DFT results

Task: estimate the r2SCAN+rVV10 result for one Ar atom in amorphous sp²-bonded BN (at one cell's bottleneck, in a ring of 9 B and 9 N atoms, centred 2.13 Å from the nearest atom of the undisturbed glass, closest contact Ar to N 2.53 Å, at the transition state) (remark: the glass is a bond-switching model; bonds of the glass change).
Answer: harmonic wavenumber of the guest with the glass held still (highest mode) 270 cm-1 and harmonic wavenumber of the guest with the glass held still (2nd highest mode) 140 cm-1

Task: estimate the r2SCAN+rVV10 result for one CH4 molecule in amorphous-phase SiO2 (at the transition state in the bottleneck of one simulation cell, within a ring of 9 Si and 9 O, centered 2.59 Å from the nearest atom of the unperturbed glass, shortest contact H···O 2.31 Å) (remark: a learned potential made the glass).
Answer: harmonic wavenumber of the guest with the glass held still (13th highest mode) 220 cm-1 and harmonic wavenumber of the guest with the glass held still (14th highest mode) 130 cm-1

Q: What does r2SCAN+rVV10 give for one HF molecule in Si28B6P4O75 model of BPSG with three B and two P for every 14 Si (TS structure at the bottleneck window of one cell, a ring made up of 5 Si, 1 B, 1 P and 7 O, centered 2.23 Å from the nearest atom of the guest-free glass, shortest contact r(H···O) = 1.66 Å) (remark: the glass is a bond-switching model; for the intact gas, which may also react with the glass)?
A: The harmonic wavenumber of the guest with the glass held still (highest mode) is 3530 cm-1, the harmonic wavenumber of the guest with the glass held still (2nd highest mode) is 790 cm-1, the harmonic wavenumber of the guest with the glass held still (3rd highest mode) is 620 cm-1, the harmonic wavenumber of the guest with the glass held still (4th highest mode) is 260 cm-1 and the harmonic wavenumber of the guest with the glass held still (5th highest mode) is 200 cm-1.

Task: estimate the r2SCAN+rVV10 result for one H2O molecule in amorphous-phase ZrO2 (most stable site in a single supercell, center 2.12 Å from the nearest unperturbed host atom, shortest guest–host distance d(H–O) = 1.31 Å, static) (remark: a learned potential made the glass; bonds of the glass change; for the intact gas, which may also react with the glass).
Answer: harmonic wavenumber of the guest with the glass held still (highest mode) 3370 cm-1, harmonic wavenumber of the guest with the glass held still (2nd highest mode) 1660 cm-1, harmonic wavenumber of the guest with the glass held still (3rd highest mode) 1360 cm-1, harmonic wavenumber of the guest with the glass held still (4th highest mode) 1330 cm-1, harmonic wavenumber of the guest with the glass held still (5th highest mode) 1020 cm-1 and harmonic wavenumber of the guest with the glass held still (6th highest mode) 760 cm-1

Task: estimate the r2SCAN+rVV10 result for one HCl molecule in carbon-doped oxide (SiCOH) with two CH3 for every three Si (amorphous Si27C18O45H54 model) (at the TS, bottleneck of one cell, d(center–nearest atom) = 1.96 Å in the unperturbed host, guest–host d_min = 1.91 Å for H···O) (remark: the glass is a bond-switching model; a lower path may be missing).
Answer: harmonic wavenumber of the guest with the glass held still (highest mode) 2680 cm-1, harmonic wavenumber of the guest with the glass held still (2nd highest mode) 520 cm-1, harmonic wavenumber of the guest with the glass held still (3rd highest mode) 420 cm-1, harmonic wavenumber of the guest with the glass held still (4th highest mode) 130 cm-1 and harmonic wavenumber of the guest with the glass held still (5th highest mode) 100 cm-1

Q: What does r2SCAN+rVV10 give for one CO molecule in CH2-bridged OSG (SiCOH) with CH2 at 25% of the bridging sites (modeled as Si32C16O48H32) (at one cell's bottleneck, in a ring of 8 Si, 2 C and 6 O atoms, centred 2.13 Å from the nearest atom of the undisturbed glass, closest contact O to H 2.21 Å, at the transition state) (remark: the glass is a bond-switching model)?
A: The harmonic wavenumber of the guest with the glass held still (highest mode) is 2160 cm-1, the harmonic wavenumber of the guest with the glass held still (2nd highest mode) is 290 cm-1, the harmonic wavenumber of the guest with the glass held still (3rd highest mode) is 250 cm-1, the harmonic wavenumber of the guest with the glass held still (4th highest mode) is 210 cm-1 and the harmonic wavenumber of the guest with the glass held still (5th highest mode) is 180 cm-1.

Q: What does r2SCAN+rVV10 give for one N2 molecule in amorphous-phase HfO2 (at the TS, bottleneck of one cell, d(center–nearest atom) = 1.68 Å in the unperturbed host, guest–host d_min = 1.74 Å for N···O) (remark: a learned potential made the glass; for the intact gas, which may also react with the glass; the gas reacts beyond the saddle; the gas is partly an ion, which semilocal DFT favours; a lower path may be missing)?
A: The harmonic wavenumber of the guest with the glass held still (highest mode) is 1740 cm-1, the harmonic wavenumber of the guest with the glass held still (2nd highest mode) is 700 cm-1, the harmonic wavenumber of the guest with the glass held still (3rd highest mode) is 540 cm-1, the harmonic wavenumber of the guest with the glass held still (4th highest mode) is 450 cm-1 and the harmonic wavenumber of the guest with the glass held still (5th highest mode) is 300 cm-1.

Task: estimate the r2SCAN+rVV10 result for one N2 molecule in OSG (SiCOH) with one methyl group per three Si atoms (modeled as Si30C10O55H30) (most stable site in a single supercell, center 2.64 Å from the nearest unperturbed host atom, shortest guest–host distance d(N–H) = 2.83 Å, static) (remark: the glass is a bond-switching model).
Answer: harmonic wavenumber of the guest with the glass held still (highest mode) 2490 cm-1, harmonic wavenumber of the guest with the glass held still (2nd highest mode) 100 cm-1, harmonic wavenumber of the guest with the glass held still (3rd highest mode) 80 cm-1, harmonic wavenumber of the guest with the glass held still (4th highest mode) 60 cm-1, harmonic wavenumber of the guest with the glass held still (5th highest mode) 50 cm-1 and harmonic wavenumber of the guest with the glass held still (6th highest mode) 40 cm-1